Task: estimate the transition-state theory on ωB97M(2)//PBE0-D3(BJ) result for the gas-phase reaction Sn(iBu)Cl3 → SnHCl3 + Me2C=CH2 (remark: not checked against measurements).
Answer: base-10 logarithm of the high-pressure limiting rate constant (in s⁻¹) at 200 °C -17.2, base-10 logarithm of the high-pressure limiting rate constant (in s⁻¹) at 300 °C -11.9 and base-10 logarithm of the high-pressure limiting rate constant (in s⁻¹) at 400 °C -8.2

Task: estimate the transition-state theory on CCSD(T)//PBE0-D3(BJ) result for the gas-phase reaction GeMe3(O2CH) → GeHMe3 + CO2 (remark: not checked against measurements).
Answer: base-10 logarithm of the high-pressure limiting rate constant (in s⁻¹) at 200 °C -10.0, base-10 logarithm of the high-pressure limiting rate constant (in s⁻¹) at 300 °C -6.0 and base-10 logarithm of the high-pressure limiting rate constant (in s⁻¹) at 400 °C -3.1

Task: estimate the transition-state theory on CCSD(T)//ωB97M-V result for the gas-phase reaction Zr(MeCp)Et3 → Zr(MeCp)HEt2 + C2H4 (remark: not checked against measurements; the saddle lies below the separated products).
Answer: base-10 logarithm of the high-pressure limiting rate constant (in s⁻¹) at 200 °C 1.3, base-10 logarithm of the high-pressure limiting rate constant (in s⁻¹) at 300 °C 3.3 and base-10 logarithm of the high-pressure limiting rate constant (in s⁻¹) at 400 °C 4.7

Task: estimate the transition-state theory on ωB97M-V//PBE0-D3(BJ) result for the gas-phase reaction InH2(NHtBu) → InH2(NH2) + Me2C=CH2 (remark: not checked against measurements).
Answer: base-10 logarithm of the high-pressure limiting rate constant (in s⁻¹) at 200 °C -18.1, base-10 logarithm of the high-pressure limiting rate constant (in s⁻¹) at 300 °C -12.6 and base-10 logarithm of the high-pressure limiting rate constant (in s⁻¹) at 400 °C -8.6

Task: estimate the transition-state theory on r2SCAN-D4//PBE0-D3(BJ) result for the gas-phase reaction ZnCl(OtBu) → ZnCl(OH) + Me2C=CH2 (remark: not checked against measurements).
Answer: base-10 logarithm of the high-pressure limiting rate constant (in s⁻¹) at 200 °C -10.6, base-10 logarithm of the high-pressure limiting rate constant (in s⁻¹) at 300 °C -6.3 and base-10 logarithm of the high-pressure limiting rate constant (in s⁻¹) at 400 °C -3.2

Q: What does transition-state theory on ωB97M(2)//PBE0-D3(BJ) give for the gas-phase reaction Sn(OEt)2 → SnH(OEt) + MeCHO (remark: not checked against measurements; the saddle lies below the separated products)?
A: The base-10 logarithm of the high-pressure limiting rate constant (in s⁻¹) at 200 °C is -1.4, the base-10 logarithm of the high-pressure limiting rate constant (in s⁻¹) at 300 °C is 1.2 and the base-10 logarithm of the high-pressure limiting rate constant (in s⁻¹) at 400 °C is 3.0.

Task: estimate the transition-state theory on ωB97M-V//PBE0-D3(BJ) result for the gas-phase reaction TiCp2Et2 → TiCp2HEt + C2H4 (remark: not checked against measurements).
Answer: base-10 logarithm of the high-pressure limiting rate constant (in s⁻¹) at 200 °C -1.9, base-10 logarithm of the high-pressure limiting rate constant (in s⁻¹) at 300 °C 0.7 and base-10 logarithm of the high-pressure limiting rate constant (in s⁻¹) at 400 °C 2.5

Q: What does transition-state theory on PBE0-D3(BJ) give for the gas-phase reaction PH2(NMe2) → PH3 + MeN=CH2 (remark: not checked against measurements)?
A: The base-10 logarithm of the high-pressure limiting rate constant (in s⁻¹) at 200 °C is -21.1, the base-10 logarithm of the high-pressure limiting rate constant (in s⁻¹) at 300 °C is -15.1 and the base-10 logarithm of the high-pressure limiting rate constant (in s⁻¹) at 400 °C is -10.9.